1. monoclinic BiSbO2S (P2_1/m): r2SCAN+D4 cell volume per atom 20.0 A^3/atom